We ran r²SCAN on Ni$_{6}$Zn$_{5}$In intermetallic (Immm) and found that its position of the reflectivity dip is 400 nm and its reflectivity at the dip is 30 %.

When Ge5SeS4 (C2/m) is calculated with r²SCAN, the compression modulus is 54 GPa.

When scandium cobalt aluminum silicide (Sc$_{2}$CoAl$_{4}$Si$_{2}$) (I4/mmm) is calculated with r²SCAN, the V/N is 16 A^3/atom.

When HfZr2InB (P4/mmm) is calculated with r²SCAN, the Bader partial charge averaged over Hf sites is 1.27 e, the Bader partial charge averaged over Zr sites is 1.35 e, the Bader partial charge averaged over In sites is -1.55 e and the Bader partial charge averaged over B sites is -2.42 e.

When Ba$_{3}$Sb$_{2}$O$_{6}$ (P$\bar{1}$) is calculated with r2SCAN shifted to the HSE06 gap, the refractive index in the long-wavelength limit is 1.97, the clamped-ion dielectric permittivity ε(∞) is 3.87, the real part of the complex refractive index at 589 nm is 2.03, the birefringence in the long-wavelength limit is 0.060, the refractive-index anisotropy at 589 nm is 0.077 and the ν$_{d}$ is 21.

When Cu4Au4Ga (I4/mmm) is calculated with r²SCAN, the Bader partial charge averaged over Cu sites is 0.22 e, the Bader partial charge averaged over Au sites is -0.41 e and the Bader partial charge averaged over Ga sites is 0.76 e.

When Rh$_{4}$Al intermetallic (I4/m) is calculated with r²SCAN, the Re ε$_{r}$ at 633 nm wavelength is -21 and the imaginary part of the dielectric function at 633 nm is 37.

When barium hexafluoroantimonate (P$\bar{1}$) is calculated with r2SCAN+rVV10, the magnitude of C$_{Q}$(Sb) is 38.3 MHz and the highest nuclear quadrupole resonance frequency of antimony is 10.4 MHz.